Crystal & Symmetry & System & Theory & Remark & Result \\
\hline
CaAcAl & P63/mmc & - & r2SCAN meta-GGA & - & shear elastic modulus 23 GPa; Young's modulus E 57 GPa \\
La2MoO6 & I41/acd & (116) surface & r2SCAN+rVV10 & - & surface energy 0.76 J/m2 \\
Fe-Co-Ga compound Fe3CoGa & R-3m & - & r2SCAN meta-GGA & 52% if the elements aren't told apart & relative area of the most exposed facet family in the Wulff construction 29 % \\
ScZr2N2 & Immm & - & r2SCAN meta-GGA & - & mean atomic volume 14.5 Å3/atom \\
RuGa15Ge4Sb8Te4 & Cm & - & r2SCAN+rVV10 & - & mean atomic volume 27.1 Å3/atom \\
yttrium silicide (YSi3) & I4/mmm & - & revTPSS & - & formation energy per atom -0.50 eV per atom \\
indium bismuth arsenide (In16BiAs15) & I-43m & - & HSEsol & without spin-orbit coupling & calculated band gap 0.25 eV \\
Ti2Co12P7 & P-6 & - & r2SCAN meta-GGA & - & bulk modulus 232 GPa \\
cesium calcium fluoride (Cs3Ca2F7) & I4/mmm & - & r2SCAN+rVV10 & - & formation energy per atom -3.65 eV per atom \\
Ca4Al2N & I41/amd & - & r2SCAN meta-GGA & - & formation energy per atom -0.57 eV per atom \\
scandium tantalum germanide (Sc2Ta3Ge4) & P21/c & - & r2SCAN meta-GGA & - & shear elastic modulus 93 GPa; Young's modulus E 232 GPa \\
HfTaC2 & R-3m & - & RPA on RPBE's orbitals, for r2SCAN+rVV10's lowest face & - & E_surf (RPA) 2.06 J/m2 \\
Ti-V compound TiV3 & P4/nmm & (110) slab & the study of adsorption in HSE06 (starting from r2SCAN's structures) & - & H adsorption energy (HSE06) -0.99 eV \\
lanthanum zinc pentaborate (LaZnB5O10) & P21/c & - & r2SCAN meta-GGA & - & magnetic moment 0.00 μB/atom \\
lithium lead sulfide (Li2Pb2S3) & C2/m & (20-1) slab & r2SCAN+rVV10 & - & surface energy 0.34 J/m2 \\
Ti2Ni3Zn & P63/mmc & - & r2SCAN meta-GGA & - & largest atom-resolved magnetic moment 0.67 μB; saturation magnetization 0.30 T; magnitude of the spin polarization at the Fermi level 33 %; energy change from FM to the most stable non-FM ordering 20 meV per magnetic atom \\